First-principles data

1. amorphous In-Ga-Zn oxide (In:Ga:Zn = 2:1:1), O atom (bonded to 1 In and 2 Ga at 1.85 to 2.24 Å), defect-free, quenched sample 2: HSE06 on r2SCAN geometries (remark: such values missed their lab check; a learned potential made the glass) nuclear quadrupole coupling constant C_Q of ¹⁷O 4.82 MHz
2. a-InZnO (In:Zn = 1:5), O atom (bonded to 1 In and 3 Zn; 3.78 Å from the defect) at an O vacancy holding two H (charge +2; as one H on metal and a hydroxyl; the missing O was bonded to 1 In and 3 Zn; nearest metals Zn at 1.9 Å, Zn at 2.2 Å, In at 2.3 Å, Zn at 2.8 Å and Zn at 3.1 Å): LAK on r2SCAN geometries (remark: such values missed their lab check; a learned potential made the glass) nuclear quadrupole coupling constant C_Q of ¹⁷O -2.55 MHz
3. a-InGaO (In:Ga = 3:1), O atom (bonded to 3 In at 1.99 to 2.17 Å), undefected host, quenched structure no. 4: r2SCAN meta-GGA (remark: such values missed their lab check; a learned potential made the glass) nuclear quadrupole coupling constant C_Q of ¹⁷O 5.51 MHz, quadrupole asymmetry parameter η 0.19
4. amorphous InGaZnO4 with a low mass density of 5.53 g cm⁻³, O atom (bonded to 2 In and 1 Zn; 3.47 Å from the defect) at an O vacancy (charge 0; the missing O was bonded to 3 In and 1 Ga; nearest metals In at 1.5 Å, Ga at 1.8 Å, In at 2.6 Å, In at 2.7 Å and Ga at 3.2 Å): r2SCAN meta-GGA (remark: such values missed their lab check; a learned potential made the glass; includes a lasting rearrangement of the glass) nuclear quadrupole coupling constant C_Q of ¹⁷O 5.05 MHz, quadrupole asymmetry parameter η 0.46
5. In2O3 in the amorphous state, O atom (bonded to 4 In at 2.10 to 2.31 Å), undefected host, quenched structure no. 4: HSE06 on r2SCAN geometries (remark: such values missed their lab check; a learned potential made the glass) nuclear quadrupole coupling constant C_Q of ¹⁷O 1.15 MHz
6. In-Ga-Zn oxide (amorphous, 1:2:1 metal atomic ratio), O atom (bonded to 3 Ga at 1.85 to 1.90 Å) (the lower in coupling of 2 such), undefected host, quenched structure no. 4: r2SCAN meta-GGA (remark: such values missed their lab check; a learned potential made the glass) nuclear quadrupole coupling constant C_Q of ¹⁷O 5.23 MHz, quadrupole asymmetry parameter η 0.15
7. In-Ga-Zn oxide (amorphous, 1:3:2 metal atomic ratio), O atom (bonded to 2 Ga and 1 Zn; 3.06 Å from the defect) at interstitial H (charge +1; as a hydroxyl; nearest metals Ga at 2.3 Å, Zn at 2.4 Å, Ga at 3.3 Å, Zn at 3.3 Å and Zn at 3.4 Å): r2SCAN meta-GGA (remark: such values missed their lab check; a learned potential made the glass) nuclear quadrupole coupling constant C_Q of ¹⁷O 5.86 MHz, quadrupole asymmetry parameter η 0.64
8. In-Ga-Zn oxide (amorphous, 10:1:1 metal atomic ratio), O atom (bonded to 3 In at 2.08 to 2.27 Å), undefected host, quenched structure no. 1: r2SCAN with semicore states (remark: such values missed their lab check; a learned potential made the glass) nuclear quadrupole coupling constant C_Q of ¹⁷O -2.83 MHz
9. In-Ga-Zn oxide (amorphous, 2:1:2 metal atomic ratio), O atom (bonded to 4 In; 3.45 Å from the defect) at an O vacancy (charge 0; the missing O was bonded to 1 In, 1 Ga and 2 Zn; nearest metals Zn at 1.5 Å, Ga at 1.7 Å, In at 1.9 Å, Zn at 2.6 Å and Zn at 3.6 Å): LAK on r2SCAN geometries (remark: such values missed their lab check; a learned potential made the glass) nuclear quadrupole coupling constant C_Q of ¹⁷O -2.28 MHz
10. In-Ga-Zn oxide (amorphous, 3:1:1 metal atomic ratio), O atom (bonded to 3 In and 1 Ga; 3.78 Å from the defect) at interstitial H (charge +1; as a hydroxyl; nearest metals In at 2.5 Å, Ga at 2.6 Å, In at 2.7 Å, In at 2.7 Å and In at 2.8 Å): r2SCAN meta-GGA (remark: such values missed their lab check; a learned potential made the glass) nuclear quadrupole coupling constant C_Q of ¹⁷O -1.31 MHz, quadrupole asymmetry parameter η 0.83
11. In-Ga-Zn oxide (amorphous, 2:2:1 metal atomic ratio), O atom (bonded to 1 In and 2 Ga at 1.85 to 2.18 Å), undefected host, quenched structure no. 3: HSE06 on r2SCAN geometries (remark: such values missed their lab check; a learned potential made the glass) nuclear quadrupole coupling constant C_Q of ¹⁷O 4.36 MHz
12. In-Ga-Zn oxide (amorphous, 1:1:4 metal atomic ratio), O atom (bonded to 4 Zn at 1.93 to 2.13 Å), undefected host, quenched structure no. 2: LAK on r2SCAN geometries (remark: such values missed their lab check; a learned potential made the glass) nuclear quadrupole coupling constant C_Q of ¹⁷O -2.03 MHz
13. a-InGaO (In:Ga = 1:1), O atom (of a hydroxyl; neighbours Ga at 1.94 Å (which has 5 O), In at 2.18 Å (6 O), In at 2.54 Å (6 O); H at 1.022 Å; 1.02 Å from the defect) at interstitial H (charge +1; as a hydroxyl; nearest metals Ga at 2.4 Å, Ga at 2.5 Å, In at 2.5 Å, In at 2.6 Å and Ga at 3.1 Å): LAK on r2SCAN geometries (remark: such values missed their lab check; a learned potential made the glass) nuclear quadrupole coupling constant C_Q of ¹⁷O -3.71 MHz, quadrupole asymmetry parameter η 0.29
14. In-Ga-Zn oxide (amorphous, 3:1:2 metal atomic ratio), O atom (bonded to 1 In, 1 Ga and 1 Zn; 3.26 Å from the defect) at an O vacancy (charge 0; the missing O was bonded to 4 In; nearest metals In at 1.7 Å, In at 2.1 Å, In at 2.2 Å, In at 2.4 Å and Ga at 3.4 Å): r2SCAN meta-GGA (remark: such values missed their lab check; a learned potential made the glass; includes a lasting rearrangement of the glass; the sign means little, as η is near 1) nuclear quadrupole coupling constant C_Q of ¹⁷O -2.60 MHz, quadrupole asymmetry parameter η 0.96
15. In-Ga-Zn oxide (amorphous, 4:1:1 metal atomic ratio), O atom (bonded to 2 In and 1 Ga; 3.87 Å from the defect) at an O vacancy (charge +2; the missing O was bonded to 4 In; nearest metals In at 2.2 Å, In at 2.2 Å, In at 2.7 Å, In at 3.4 Å and In at 3.7 Å): LAK on r2SCAN geometries (remark: such values missed their lab check; a learned potential made the glass; includes a lasting rearrangement of the glass) nuclear quadrupole coupling constant C_Q of ¹⁷O 3.81 MHz
16. In-Ga-Zn oxide (amorphous, 4:2:3 metal atomic ratio), O atom (bonded to 1 In, 1 Ga and 1 Zn; to 1 In, 2 Ga and 1 Zn without the defect; 2.94 Å from the defect) at an O vacancy (charge +2; the missing O was bonded to 1 In, 1 Ga and 2 Zn; nearest metals Zn at 2.1 Å, In at 2.5 Å, Ga at 2.6 Å, Zn at 2.7 Å and Zn at 3.5 Å): HSE06 on r2SCAN geometries (remark: such values missed their lab check; a learned potential made the glass; includes a lasting rearrangement of the glass) nuclear quadrupole coupling constant C_Q of ¹⁷O 5.15 MHz